Computed values

Cd$_3$V$_2$O$_7$ (#36) was studied in r2SCAN meta-GGA, where its magnetic moment equals 0.2 Bohr magnetons per atom.

FeNiB2 (Amm2) (+1.2% uniaxial strain along [010]) was studied in DFT (PBE), where its magnetic moment equals 0.3 Bohr magnetons per atom.

Within DFT (PBE), Nb$_3$Mn$_8$Si (#156) is found to have a magnetic moment of 0.1 Bohr magnetons per atom.

NiCdO$_4$ (#38) (pressure: 10 GPa) was studied in vdW-DF-C09, where its magnetic moment equals 0.0 Bohr magnetons per atom.